Relaxed structures from a DFT study of these cases:
- bulk polar (Pca21) Hf0.5Zr0.5O2; ordered alloy, stress-free
- bulk bcc Mo; stress-free
- a shorted capacitor of polar (Pca21) Hf0.5Zr0.5O2 (001) between Mo(110) electrodes; 8 cation planes thick, ordered alloy, bcc Mo strained to fit the film, abrupt single-domain model

They can include metastable forms, forms that only their symmetry keeps from distorting, and reference structures, such as a clean host or a free molecule. Many lattices were held, and may come from another functional. Learned potentials proposed many of the starting structures, and made any amorphous part.

A periodic stack of film and electrode (21 Hf, 6 Mg, 55 Mo, 90 O and 21 Zr atoms), relaxed in r2SCAN+rVV10 with its third lattice vector free:
193
Lattice="5.2453 0 0 0.0046 15.1053 0 -2.5172 -5.4399 31.2764" pbc="T T T"
Zr 2.549 2.42 0.008
Hf 5.102 4.879 0.069
O 0.763 1.476 0.57
O 3.38 5.859 0.634
O 3.379 10.906 0.644
O 0.749 11.515 0.717
O 3.439 0.841 0.76
O 0.803 6.488 0.802
O 1.411 3.843 1.104
O 4.007 8.462 1.143
O 4.045 3.476 1.207
O 1.367 8.956 1.162
O 4.005 13.497 1.178
O 1.361 13.996 1.179
Zr 2.792 -0.214 2.519
Hf 0.168 2.46 2.455
Zr 2.765 4.874 2.479
Hf 0.166 7.561 2.498
Zr 2.78 9.917 2.466
Hf 0.167 12.565 2.479
O 1.93 1.523 3.124
O 4.567 0.794 3.198
O 4.539 5.847 3.159
O 1.916 6.568 3.196
O 4.557 10.875 3.175
O 1.934 11.614 3.164
O 3.84 3.48 3.708
O 1.189 3.866 3.676
O 3.85 8.521 3.71
O 1.217 8.93 3.722
O 3.872 13.53 3.736
O 1.221 13.945 3.734
Hf -0.17 -0.206 5.027
Zr 2.453 2.493 5.002
Hf -0.179 4.836 4.992
Zr 2.449 7.538 5.026
Hf -0.178 9.874 5.012
Zr 2.449 12.562 5.036
O 3.298 0.764 5.652
O 0.678 1.512 5.679
O 3.31 5.805 5.659
O 0.671 6.547 5.684
O 3.304 10.836 5.668
O 0.672 11.584 5.691
O 4.02 3.46 6.246
O 1.375 3.878 6.232
O 4.018 8.497 6.259
O 1.369 8.914 6.26
O 4.017 13.53 6.268
O 1.373 13.946 6.267
Hf 0.168 2.511 7.526
Zr 2.789 4.848 7.535
Hf 0.165 7.541 7.537
Hf 0.164 12.576 7.545
Zr 2.785 -0.185 7.55
Zr 2.786 9.88 7.551
O 4.567 0.793 8.195
O 1.935 1.548 8.176
O 4.561 5.827 8.205
O 1.935 6.579 8.177
O 4.562 10.861 8.21
O 1.936 11.615 8.181
O 1.219 -1.152 8.79
O 3.867 3.466 8.78
O 1.221 3.886 8.777
O 3.865 8.499 8.789
O 1.22 8.916 8.791
O 3.868 13.538 8.79
Hf -0.175 -0.2 10.061
Zr 2.45 2.505 10.069
Hf -0.173 4.831 10.06
Zr 2.446 7.533 10.075
Hf -0.178 9.864 10.066
Zr 2.449 12.569 10.074
O 3.298 0.765 10.691
O 0.672 1.517 10.728
O 3.302 5.801 10.704
O 0.669 6.551 10.73
O 3.297 10.833 10.705
O 0.667 11.584 10.727
O 4.01 -1.571 11.311
O 1.363 -1.159 11.311
O 4.016 3.462 11.315
O 1.37 3.882 11.309
O 4.008 8.496 11.322
O 1.363 8.911 11.318
Zr 2.786 -0.179 12.585
Hf 0.178 2.509 12.589
Zr 2.796 4.859 12.596
Hf 0.163 7.543 12.592
Zr 2.78 9.888 12.597
Hf 0.161 12.574 12.586
O 1.937 1.548 13.232
O 1.921 6.576 13.248
O 1.917 11.61 13.236
O -0.698 0.81 13.277
O -0.69 5.838 13.281
O -0.708 10.874 13.284
O 3.879 -1.58 13.842
O 1.232 -1.129 13.843
O 1.257 3.905 13.85
O 3.905 3.46 13.855
O 3.874 8.485 13.864
O 1.227 8.94 13.863
Zr 2.359 -2.473 15.158
Hf -0.25 -0.255 15.153
Zr 2.422 2.56 15.16
Hf -0.21 4.784 15.164
Zr 2.355 7.596 15.177
Hf -0.281 9.813 15.168
O 1.07 1.154 15.897
O 3.681 6.177 15.927
O 1.011 11.227 15.922
O 3.705 1.15 15.973
O 1.053 6.187 15.967
O 3.638 11.205 15.953
O 1.034 -1.378 16.388
O 3.667 -1.344 16.36
O 1.126 3.657 16.384
O 3.759 3.692 16.406
O 1.007 8.687 16.399
O 3.638 8.732 16.412
Mg -0.294 -2.751 17.021
Mg 2.358 0.019 17.012
Mg -0.195 2.297 17.031
Mg 2.421 5.04 17.041
Mg -0.306 7.328 17.034
Mg 2.301 10.088 17.035
Mo 2.86 -3.295 19.795
Mo -0.551 0.87 19.817
Mo 1.805 2.165 19.76
Mo -1.047 3.6 19.809
Mo 1.333 4.967 19.84
Mo -1.48 6.342 19.812
Mo 0.945 7.727 19.795
Mo 3.352 9.084 19.793
Mo 0.49 10.495 19.77
Mo -0.004 -1.889 19.893
Mo 2.324 -0.512 19.926
Mo 1.377 -2.589 21.935
Mo 3.271 1.551 21.92
Mo 0.406 2.904 21.91
Mo 2.791 4.267 21.884
Mo -0.056 5.663 21.89
Mo 2.334 7.039 21.885
Mo -0.507 8.42 21.877
Mo 1.878 9.79 21.888
Mo -0.995 11.159 21.908
Mo -1.481 -1.209 21.96
Mo 0.9 0.191 21.951
Mo 2.809 -3.28 24.128
Mo -0.037 -1.897 24.119
Mo 2.349 -0.513 24.128
Mo -0.53 0.862 24.141
Mo 1.853 2.23 24.13
Mo -1.004 3.598 24.095
Mo 1.388 4.972 24.098
Mo -1.478 6.338 24.074
Mo 0.907 7.722 24.073
Mo 3.3 9.103 24.082
Mo 0.427 10.463 24.108
Mo -0.063 5.645 26.248
Mo -1.011 -3.934 26.31
Mo 1.368 -2.621 26.337
Mo -1.505 -1.24 26.304
Mo 0.877 0.143 26.325
Mo -1.954 1.585 26.343
Mo 0.412 2.93 26.329
Mo 2.786 4.286 26.33
Mo 2.361 7.029 26.252
Mo -0.515 8.388 26.253
Mo 1.842 9.781 26.298
Mo -0.427 0.793 28.345
Mo 0.874 7.605 28.299
Mo -1.863 9.14 28.308
Mo 2.395 -0.531 28.4
Mo 1.355 5.058 28.389
Mo 0.465 -4.754 28.543
Mo -0.093 -2.03 28.505
Mo -0.987 3.769 28.511
Mo -1.564 6.327 28.504
Mo 2.668 -3.44 28.569
Mo 1.84 2.111 28.561
O -1.199 -0.572 29.765
O 1.616 -1.843 29.89
O 0.852 3.626 29.877
O -1.815 7.909 30.01
O 0.776 8.752 30.047
O -1.888 2.784 30.085
Zr -0.094 2.094 31.226
Hf 2.534 4.437 31.24
Zr -0.11 7.152 31.233
Hf 2.524 9.424 31.206

A periodic stack of film and electrode (21 Hf, 6 Mg, 55 Mo, 90 O and 21 Zr atoms), relaxed in r2SCAN+rVV10 with its third lattice vector free:
193
Lattice="5.2453 0 0 0.0046 15.1053 0 -0.4205 0.9428 31.5506" pbc="T T T"
Mg 3.073 2.851 0
Mg 0.414 4.771 0.029
Mg 5.033 9.68 0.033
Mg 2.407 7.594 0.076
Mg 0.015 15.078 0.148
Mg 2.627 12.598 0.509
O 4.092 1.419 0.974
O 1.315 6.213 1.023
O 4.018 11.071 1.027
O 1.628 14.367 0.959
O 1.494 3.423 1.069
O 4.109 4.171 1.108
O 3.945 8.331 1.128
O 1.331 8.932 1.077
O 4.183 13.749 1.113
O 1.562 11.585 1.967
Zr 2.917 0.107 2.233
Zr 2.802 9.88 2.23
Hf 5.202 2.697 2.371
Zr 2.568 4.981 2.367
Hf 0.208 7.631 2.435
Hf 5.082 12.519 2.415
O 1.713 1.516 3.099
O 4.366 6.05 3.149
O 1.781 6.626 3.403
O 4.428 1.13 3.456
O 3.707 3.633 3.609
O 1.087 4.009 3.592
O 4.019 11.256 3.607
O 3.595 13.833 3.642
O 3.83 8.681 3.708
O 1.148 9.132 3.687
O 0.956 13.628 3.751
Zr 2.46 2.467 4.874
Hf 5.016 5.004 4.89
Hf 5.076 14.959 4.92
Zr 2.419 7.657 5.022
Hf 4.968 9.952 5.05
Zr 2.519 12.647 4.998
O 0.747 1.476 5.738
O 3.313 5.971 5.726
O 0.767 11.571 5.703
O 3.344 0.897 5.788
O 0.67 6.577 5.806
O 3.35 11.012 5.966
O 1.434 3.871 6.15
O 4.071 3.592 6.156
O 4.062 13.599 6.179
O 1.442 13.955 6.244
O 3.998 8.591 6.309
O 1.346 8.967 6.297
Hf 0.144 2.561 7.423
Zr 2.743 4.903 7.45
Hf 0.141 12.592 7.486
Zr 2.76 15.009 7.515
Hf 0.135 7.579 7.562
Zr 2.744 9.925 7.602
O 4.536 0.891 8.234
O 1.869 1.567 8.246
O 4.488 5.923 8.277
O 1.883 6.594 8.269
O 1.841 11.595 8.319
O 4.496 10.973 8.387
O 3.798 3.545 8.731
O 1.151 3.927 8.733
O 3.808 13.605 8.73
O 1.162 13.957 8.765
O 3.812 8.573 8.86
O 1.166 8.935 8.854
Zr 2.405 2.578 10.01
Hf 5.028 4.889 10.021
Zr 2.452 12.611 10.048
Hf 5.066 14.984 9.992
Zr 2.414 7.545 10.093
Hf 5.051 9.909 10.099
O 3.277 0.843 10.674
O 0.668 1.548 10.769
O 3.282 5.858 10.777
O 0.627 6.59 10.79
O 0.702 11.568 10.84
O 3.379 10.974 10.965
O 3.99 3.517 11.303
O 1.345 3.938 11.303
O 4.031 13.616 11.254
O 1.37 13.956 11.292
O 4.009 8.567 11.4
O 1.374 8.943 11.401
Hf 0.107 12.608 12.534
Zr 2.76 15.049 12.484
Hf 0.144 2.576 12.561
Zr 2.767 4.871 12.602
Hf 0.147 7.553 12.626
Zr 2.773 9.88 12.655
O 4.567 0.839 13.188
O 1.923 1.626 13.21
O 1.934 6.639 13.242
O 4.539 5.854 13.293
O 1.813 11.593 13.259
O 3.837 13.665 13.739
O 4.352 11.114 13.795
O 1.196 13.948 13.791
O 3.834 3.478 13.864
O 1.188 3.939 13.874
O 3.88 8.569 13.939
O 1.217 8.952 13.967
Zr 2.489 12.661 14.919
Hf 5.009 14.974 15.033
Zr 2.359 2.54 15.124
Hf 4.984 4.825 15.147
Zr 2.391 7.443 15.161
Hf -0.159 9.804 15.255
O 3.197 0.74 15.593
O 0.579 1.567 15.639
O 3.167 5.694 15.68
O 0.574 6.566 15.768
O 1.239 11.32 15.877
O 1.315 13.88 16.224
O 3.89 3.392 16.447
O 3.879 8.455 16.427
O 3.978 13.543 16.37
O 1.186 3.902 16.463
O 1.31 8.802 16.613
O 4.093 11 16.72
Hf 0.261 12.448 17.348
Zr 2.703 14.974 17.534
Hf 0.08 2.438 17.62
Zr 2.719 4.629 17.73
Hf 0.037 7.489 17.706
Zr 2.778 9.777 17.74
O 1.982 1.735 17.922
O 4.588 0.601 17.995
O 4.066 6.003 18.141
O 1.419 6.145 18.503
O 1.578 11.25 18.525
O 1.232 13.827 18.695
Mo 1.997 2.086 20.04
Mo 4.699 0.637 20.111
Mo 4.314 3.372 20.236
Mo 1.39 4.729 20.217
Mo 3.971 6.121 20.243
Mo 1.273 7.492 20.218
Mo 3.649 8.824 20.249
Mo 0.656 10.118 20.154
Mo 3.009 11.621 20.238
Mo 0.018 12.969 20.33
Mo 2.412 14.359 20.362
Mo 3.42 1.318 22.337
Mo 0.58 2.657 22.336
Mo 1.033 15.068 22.343
Mo 2.946 4.044 22.351
Mo 0.12 5.437 22.365
Mo 2.501 6.794 22.378
Mo 4.912 8.163 22.392
Mo 2.023 9.555 22.365
Mo 4.425 10.898 22.369
Mo 1.538 12.259 22.382
Mo 3.917 13.664 22.381
Mo 1.999 1.998 24.522
Mo 4.388 3.363 24.522
Mo 0.115 12.967 24.542
Mo 4.849 15.724 24.547
Mo 1.531 4.73 24.552
Mo 3.924 6.1 24.556
Mo 1.08 7.481 24.563
Mo 3.465 8.844 24.579
Mo 0.596 10.217 24.563
Mo 2.991 11.594 24.551
Mo 2.48 14.357 24.562
Mo 3.458 1.351 26.729
Mo 0.599 2.667 26.729
Mo 2.987 4.055 26.746
Mo 0.08 5.406 26.732
Mo 2.477 6.796 26.744
Mo 4.4 10.916 26.746
Mo 3.899 13.609 26.744
Mo 1.072 15.029 26.736
Mo 4.86 8.121 26.763
Mo 2.042 9.536 26.771
Mo 1.52 12.276 26.77
Mo 4.793 15.654 28.731
Mo 1.489 4.712 28.8
Mo 0.526 10.144 28.818
Mo 2.571 14.405 28.795
Mo 1.917 2.06 28.885
Mo 4.371 3.413 28.944
Mo 3.91 6.076 28.945
Mo 1.116 7.388 28.882
Mo 3.513 8.937 28.89
Mo 0.189 12.88 28.913
Mo 3.034 11.591 28.969
O 0.206 1.935 30.12
O 2.844 7.458 30.187
O 1.887 13.005 30.172
